Computed values

r2SCAN run on InGa₇P₈ [I-4m2], Se atom occupying a P lattice site (next to 4 Ga), 1 in 16 finished: cell parameter a = 7.860 Å, unit-cell parameter c = 10.99 Å, mean dopant-site bond length (CN = 4) = 2.559 Å, change in average atomic volume = 1.452 %